Computed values

compound	symmetry	functional	mass density [g cm⁻³]	average nearest-neighbour interatomic distance [Å]	unit cell dimension a [Å]	unit-cell parameter c [Å]	⟨d⟩ from the Ni site to its 6 NNs [Å]
intermetallic CaMgNiGa2	P4/mmm, tetragonal	DFT (PBEsol)	4.434	2.488	4.571	4.705	2.308